Calculated properties

| crystal | system | method | remark | transition level above valence band of In0.5Ga0.5As (0/-1) [eV] |
|---|---|---|---|---|
| near-interface H interstitial at Al$_2$O$_3$ on In$_{0.5}$Ga$_{0.5}$As(110) | 0.1 Å into the amorphous Al2O3 from interface 2, the lower (110) face of In0.5Ga0.5As against Al2O3, bonded to 1 As at charge +1, bonded to 1 As at charge -1 | HISS | one site in one model; one charge is only metastable; not converged with the cell's size; the same calculation in HSE06 missed its lab check | -0.53 |